Q: What does r²SCAN give for an O atom (bonded to 1 In, 1 Ga and 1 Zn; 3.94 Å from the defect) at interstitial H (charge -1; as H on metal; nearest metals Ga at 1.6 Å, In at 2.5 Å, In at 2.5 Å, Zn at 2.6 Å and Ga at 2.6 Å) in amorphous InGaZnO4 of low density (5.53 g/cm³) (remark: such values missed their lab check; a learned potential made the glass; usually not the lowest form at this charge)?
A: The ¹⁷O C_Q is 5.76 MHz and the electric-field-gradient (EFG) asymmetry η is 0.71.